PBEsol ΔSCF on r²SCAN+rVV10 geometries run on hydroxylated monoclinic ZrO2(-111), with 4.5 bridging OH per nm², surface O atom (bonded to 3 Zr; 2.8 Å below the surface's top heavy atom; one of 3 alike) (remark: its lab check passed, but had no case like this) finished: O 1s binding energy (referenced to the vacuum level, calibrated to one measured line) = 534.36 eV, binding energy offset of the oxygen 1s photoemission peak from the substrate's own peak = -0.47 eV
r²SCAN ΔSCF on r²SCAN+rVV10 geometries run on silylated SiO2 (α-cristobalite, (101) face) with 2.4 –OSi(CH₃)₃ and 2.4 residual OH per nm², O atom (in C2H4O2; bonded to H and C) of reacted acetic acid (turned into C3H7O2 (with CH3 from the slab, on Si)), coverage 0.61 per nm² (remark: its lab check passed, but had no case like this; one of several forms of this termination; other products may be lower) finished: O 1s XPS peak position on a binding-energy scale zeroed at the adsorbate-free surface's vacuum level and calibrated with one measured line = 537.55 eV, binding energy offset of the oxygen 1s photoemission peak from the substrate's own peak = 0.29 eV, O 1s BE shift from the substrate line (initial-state part only) = 0.04 eV, core-hole screening contribution to the O 1s BE shift relative to the substrate signal = 0.25 eV
PBEsol ΔSCF on r²SCAN+rVV10 geometries run on bare (0001) surface of α-Al2O3, surface O atom (bonded to 5 Al; 2.2 Å below the adsorbate-free surface's top heavy atom; one of 2 alike) beside reacted HCOOH (split into CHO2 (on Al) and H (on O)), coverage 0.73 per nm² (remark: other products may be lower) finished: O 1s XPS peak position on a binding-energy scale zeroed at the adsorbate-free surface's vacuum level and calibrated with one measured line = 535.80 eV, binding energy offset of the oxygen 1s photoemission peak from the substrate's own peak = 0.34 eV
RPBE ΔSCF on r²SCAN+rVV10 geometries run on Ru(0001) with a quarter monolayer of atomic oxygen adsorbed at hcp hollows in a (2×2) arrangement, O atom (bonded to C; one of 3 alike) of intact adsorbed W(CO)6, coverage 0.99 per nm² (remark: its lab check passed, but had no case like this; at best metastable, as a reacted form is lower) finished: Fermi-referenced O 1s XPS binding energy calibrated to a single measured peak = 532.80 eV
r²SCAN ΔSCF on r²SCAN+rVV10 geometries run on bare β-Ga2O3 (010) surface, surface O atom (bonded to H and 2 Ga; 0.1 Å below the adsorbate-free surface's top heavy atom) beside reacted acetic acid (split into C2H3O2 (on Ga) and H (on O)), coverage 0.73 per nm² (remark: its lab check passed, but had no case like this; the surface is metastable, as it has a lower form; other products may be lower) finished: O 1s XPS peak position on a binding-energy scale zeroed at the adsorbate-free surface's vacuum level and calibrated with one measured line = 538.59 eV, binding energy offset of the oxygen 1s photoemission peak from the substrate's own peak = 2.25 eV, O 1s BE shift from the substrate line (initial-state part only) = 1.32 eV, core-hole screening contribution to the O 1s BE shift relative to the substrate signal = 0.93 eV
r²SCAN ΔSCF on r²SCAN+rVV10 geometries run on a-InGaZnO4 with OH coverage of 6.9 nm⁻², surface O atom (bonded to 2 Zn, and to B of the adsorbate; accepting an H bond from O; 1.2 Å below the adsorbate-free surface's top heavy atom) beside intact adsorbed BCl3, coverage 0.86 per nm² (remark: its lab check passed, but had no case like this; one small patch, and a learned potential made the glass; the surface is metastable, as it has a lower form; a bond of the surface opens) finished: O 1s XPS peak position on a binding-energy scale zeroed at the adsorbate-free surface's vacuum level and calibrated with one measured line = 536.01 eV, binding energy offset of the oxygen 1s photoemission peak from the substrate's own peak = 1.46 eV, O 1s BE shift from the substrate line (initial-state part only) = 0.56 eV, core-hole screening contribution to the O 1s BE shift relative to the substrate signal = 0.90 eV
r²SCAN ΔSCF on r²SCAN+rVV10 geometries run on clean Ir(111), O atom (bonded to N, and to Ir of the surface) of intact adsorbed N2O, coverage 0.98 per nm² (remark: at best metastable, as a reacted form is lower) finished: Fermi-referenced O 1s XPS binding energy calibrated to a single measured peak = 530.33 eV
HSE06 ΔSCF on r²SCAN+rVV10 geometries run on adsorbate-free In2O3(111) in the bixbyite structure, surface O atom (bonded to In, and to Mo of the adsorbate; 1.0 Å above the adsorbate-free surface's top heavy atom) beside reacted MoO2Cl2 (split into ClMoO2 (on In and O) and Cl (on In)), coverage 0.56 per nm² (remark: its lab check passed, but had no case like this; other products may be lower) finished: O 1s XPS peak position on a binding-energy scale zeroed at the adsorbate-free surface's vacuum level and calibrated with one measured line = 536.53 eV, binding energy offset of the oxygen 1s photoemission peak from the substrate's own peak = 1.63 eV
HSE06 ΔSCF on r²SCAN+rVV10 geometries run on amorphous Si3N4 bearing 4.3 NH2 groups and 4.3 NH groups per square nanometer, O atom (in C2H4O; bonded to C, and to Si of the surface) of reacted MeCHO (inserted into a surface Si-N bond), coverage 0.86 per nm² (remark: its lab check passed, but had no case like this; one small patch, and a learned potential made the glass; the surface is metastable, as it has a lower form; other products may be lower) finished: O 1s XPS peak position on a binding-energy scale zeroed at the adsorbate-free surface's vacuum level and calibrated with one measured line = 535.33 eV
r²SCAN ΔSCF on r²SCAN+rVV10 geometries run on hydroxylated (0001) surface of wurtzite ZnO with 5.6 bridging OH groups per nm², O atom (in C5H7O2; bonded to C, and to Zn of the surface; one of 2 alike) of reacted acetylacetone (enol) (split into C5H7O2 (on Zn) and H (on O)), coverage 0.92 per nm² (remark: the slab has an unscreened polarization field; the slab's own field lowers the top's lines by roughly 0.2 eV against the substrate's; other products may be lower) finished: O 1s XPS peak position on a binding-energy scale zeroed at the adsorbate-free surface's vacuum level and calibrated with one measured line = 534.96 eV, binding energy offset of the oxygen 1s photoemission peak from the substrate's own peak = 1.69 eV, O 1s BE shift from the substrate line (initial-state part only) = 0.82 eV
r²SCAN ΔSCF on r²SCAN+rVV10 geometries run on hydroxylated monoclinic HfO2(-111), with 2.3 terminal OH and 2.3 bridging OH per nm², O atom (bonded to H and C, and to Hf of the surface; donating an H bond to O) of intact adsorbed MeOH, coverage 0.76 per nm² (remark: its lab check passed, but had no case like this) finished: O 1s XPS peak position on a binding-energy scale zeroed at the adsorbate-free surface's vacuum level and calibrated with one measured line = 537.99 eV, binding energy offset of the oxygen 1s photoemission peak from the substrate's own peak = 2.78 eV, O 1s BE shift from the substrate line (initial-state part only) = 1.25 eV, core-hole screening contribution to the O 1s BE shift relative to the substrate signal = 1.53 eV
r²SCAN ΔSCF run on (010)-oriented monoclinic HfO2 between (110)-oriented molybdenum electrodes with an additional 5.6 oxygen atoms per square nanometre, O atom (bonded to 1 Hf at 2.08 Å and 3 Mo at 2.11 to 2.34 Å; 1.4 Å outside the electrode's outer plane) in a stack (remark: atoms' shifts narrowly missed their lab check; one small model of the interface; the oxide's binding energies are probably too high) finished: XPS binding energy of O 1s with respect to the Fermi level, calibrated to a single experimental line = 530.86 eV
PBEsol ΔSCF on r²SCAN+rVV10 geometries run on clean Mo(110), O atom (bonded to C; one of 3 alike) of intact adsorbed W(CO)6, coverage 0.89 per nm² (remark: its lab check passed, but had no case like this; partly dissociated, with a bond stretched by over 18%; a charge-transfer final state, so the main line may lie higher) finished: Fermi-referenced O 1s XPS binding energy calibrated to a single measured peak = 532.62 eV
r²SCAN ΔSCF on r²SCAN+rVV10 geometries run on bare (110) face of RuAl, O atom (bonded to H and Si, and to Ru of the surface) of intact adsorbed SiMe3(OH), coverage 1.00 per nm² (remark: its lab check passed, but had no case like this) finished: Fermi-referenced O 1s XPS binding energy calibrated to a single measured peak = 532.69 eV
HSE06 ΔSCF on r²SCAN+rVV10 geometries run on (111)-oriented silicon with its outermost atoms capped 1:1 by CH3, O atom (in CO2; bonded to C) of reacted CO2 (turned into C2H3O2 (with CH3 from the slab, on Si)), coverage 0.87 per nm² (remark: other products may be lower; less sure, as electrons probably drifted into a level that the hole pulls down) finished: O 1s XPS peak position on a binding-energy scale zeroed at the adsorbate-free surface's vacuum level and calibrated with one measured line = 535.75 eV
RPBE ΔSCF on r²SCAN+rVV10 geometries run on clean Rh(111), O atom (bonded to S, and to Rh of the surface) of intact adsorbed SO2, coverage 1.01 per nm² finished: Fermi-referenced O 1s XPS binding energy calibrated to a single measured peak = 530.18 eV